DFT results

| crystal | space group | functional | result |
|---|---|---|---|
| C14H12Br2S3 | P2_12_12 | r2SCAN+rVV10 | mean Bader basin volume (C) 10.5 Å³; mean Bader basin volume (H) 6.8 Å³; mean Bader basin volume (S) 25.8 Å³; mean Bader basin volume (Br) 37.4 Å³ |
| Y3Co2Ge4 | C2/m | r²SCAN | mean Bader basin volume (Y) 15.6 Å³; mean Bader basin volume (Co) 15.0 Å³; mean Bader basin volume (Ge) 23.1 Å³ |
| Ti4FeGe3 | I4/mcm | r²SCAN | mean Bader basin volume (Ti) 11.3 Å³; mean Bader basin volume (Fe) 13.3 Å³; mean Bader basin volume (Ge) 20.9 Å³ |
| CuBrCl | Cm | r2SCAN+U+rVV10 | mean Bader basin volume (Cu) 11.6 Å³; mean Bader basin volume (Br) 30.3 Å³; mean Bader basin volume (Cl) 27.2 Å³ |
| Sr4NiAu | C2/c | r²SCAN | mean Bader basin volume (Sr) 28.5 Å³; mean Bader basin volume (Ni) 52.5 Å³; mean Bader basin volume (Au) 44.9 Å³ |
| KNaAgP | P21/m | r2SCAN+rVV10 | mean Bader basin volume (K) 21.2 Å³; mean Bader basin volume (Na) 11.0 Å³; mean Bader basin volume (Ag) 27.2 Å³; mean Bader basin volume (P) 38.3 Å³ |
| Zr2VZn | P4/mmm | r²SCAN | mean Bader basin volume (Zr) 17.6 Å³; mean Bader basin volume (V) 20.1 Å³; mean Bader basin volume (Zn) 20.6 Å³ |
| CsK2BiCl6 | C2/c | r2SCAN+rVV10 | mean Bader basin volume (Cs) 37.6 Å³; mean Bader basin volume (K) 21.6 Å³; mean Bader basin volume (Bi) 19.9 Å³; mean Bader basin volume (Cl) 34.0 Å³ |